{"formula": "CdB21N21", "sg": "P-6", "xc": "r2SCAN+D4", "calculated electronic band gap [eV]": 3.78}
{"formula": "Rb2Br3ClF2", "sg": "P4mm", "xc": "hybrid DFT (HSE06)", "calculated electronic band gap [eV]": 3.22}